Ni8PtGe2 (space group Immm) by DFT (r2SCAN) → electric field gradient (EFG) V_zz at platinum nuclei 6.28 ×10²¹ V/m², η of the EFG at Pt 0.61
LaIrAl4 (space group Cmcm) by DFT (r2SCAN) → electric field gradient (EFG) V_zz at iridium nuclei 9.01 ×10²¹ V/m², η of the EFG at Ir 0.39
Pd2Pt4In2B (space group I4/mmm) by DFT (r2SCAN) → electric field gradient (EFG) V_zz at platinum nuclei -10.4 ×10²¹ V/m², η of the EFG at Pt 0.52
Na2MgIrO4 (space group P2/m) by DFT (r2SCAN) → electric field gradient (EFG) V_zz at iridium nuclei 14.3 ×10²¹ V/m², η of the EFG at Ir 0.81
KHgMnBr6 (space group P-31c) by r²SCAN+U+rVV10 → electric field gradient (EFG) V_zz at mercury nuclei 1.08 ×10²¹ V/m², η of the EFG at Hg 0.00
Sc4Co3Pt (space group R-3m) by DFT (r2SCAN) → electric field gradient (EFG) V_zz at platinum nuclei -2.05 ×10²¹ V/m², η of the EFG at Pt 0.00
La2Pt2Au (space group P4/mbm) by DFT (r2SCAN) → electric field gradient (EFG) V_zz at gold nuclei 22.1 ×10²¹ V/m², η of the EFG at Au 0.00, modulus of the gold nuclear quadrupole coupling e²Qq/h 292 MHz, highest pure quadrupole resonance frequency of gold 146 MHz
PtAl4B (space group I41/amd) by DFT (r2SCAN) → electric field gradient (EFG) V_zz at platinum nuclei 5.75 ×10²¹ V/m², η of the EFG at Pt 0.00